Computed values

r2SCAN+rVV10 predicts that an m-HfO2 (001) slab in vacuum (P21/c, 8 cation layers) (double-sided H2O adsorption, 2 per side per 26 Å² cell) (remark: not checked against measurements; sensitive to the arrangement of H; the k-mesh can miss a band edge) has an IP (average of both sides) of 6.32 eV, an electron affinity χ (two-surface average) of 1.71 eV and a calculated band gap (counting any surface states) of 4.61 eV.
HSE06-D3(BJ)//r2SCAN+rVV10 gives the etch step (*Si)2(*SiF)SiF + HF(g) → (*Si)2SiF2 + *SiHF (HF breaking the Si-Si dimer bond; doped with As; As in place of a subsurface Si, two bonds from the site) on dimerized Si(100)-(2×1) with one terminal Si-F bond per dimer atom (cell area 1.18 nm²) (remark: a state is metallic, and so sensitive to the k-mesh; its electronic state is in doubt; its k-points omit Γ, so the gap may be too wide) a calculated initial thin-slab band gap including surface states of 0.00 eV and a calculated band gap of the thin slab at the transition state, including surface states of 0.00 eV.
DD-r2SCAN gives N on O's site in hexagonal La2O3 in P-3m1 (in its lowest form at each charge) (remark: not checked against measurements) a relaxation volume in charge state 0 of 3.6 Å3.
HSE06 ΔSCF on r2SCAN geometries gives a molybdenum–vacancy defect pair (Mo(W)–V(Se)) in 2H-tungsten diselenide in No. 194 (2H polytype, at the measured lattice, charge 0, atom: Mo with 5 Se at 2.49 to 2.53 Å and 2 W at 3.09 Å, part of the defect) (remark: such values missed their lab check, which had only other elements) a Mo 3d core-level binding energy shift relative to substitutional Mo on the W site in charge state 0 of 0.02 eV.